First-principles data

crystal & symmetry & method & net moment [μB per atom] & measured \\
\hline
L11 CoPt & #166 & DFT-LDA & 1.06 & CoPt (L1_0, P4/mmm): saturation moment per atom = 0.95 μB (sample only partially ordered, neutron diffraction) \\